First-principles data

r2SCAN+rVV10 predicts that the reaction O-H* + O-PO(OMe)2* → (O)2PO(OMe)* + MeOH (later ligand exchange; following O-H* + PO(OMe)3 → O-PO(OMe)2* + MeOH; the grafted P is bonded to one O of the surface) on OH-functionalized amorphous SiO2 (4.1 groups/nm²) (simulation box cross-sectional area: 1.45 nm2) (remark: one patch of a glass that a learned potential made) has a H-O distance at the transition state (a bond that the reaction forms, shorter of two) of 1.27 Å, a H-O distance at the transition state (a bond that the reaction forms, longer of two) of 1.34 Å, a TS bond length of the new P-O bond of 1.91 angstrom, a transition-state O-H bond length, shorter of the two bonds broken of 1.10 angstrom, an interatomic O-H distance at the TS for the longer of two bonds that break of 1.16 angstrom and a TS bond length of the scissile P-O bond of 1.76 angstrom. r2SCAN+rVV10 gives the reaction O-Hf(OtBu)3* + H2O → O-Hf(OH)(OtBu)2* + tBuOH (co-reactant's ligand exchange; following O-H* + Hf(OtBu)4 → O-Hf(OtBu)3* + tBuOH; the grafted Hf is bonded to two O of the surface) on hydroxylated monoclinic HfO2(-111), with 2.3 terminal OH and 2.3 bridging OH per nm² (1.31 nm² cell) (remark: the saddle may be that of another motion) a d(H–O) at the TS (bond formed) of 0.98 angstrom, a d(Hf–O) at the TS (bond formed) of 2.07 angstrom, a TS bond length of the O–H bond that is cleaved of 1.71 angstrom, a TS bond length of the shorter of the two Hf–O bonds that are cleaved of 2.39 angstrom, a R(Hf-O) in the transition-state geometry, longer of the two bonds broken of 3.32 angstrom and a lower bound on the imaginary mode frequency at the first-order saddle point of 35 cm^-1.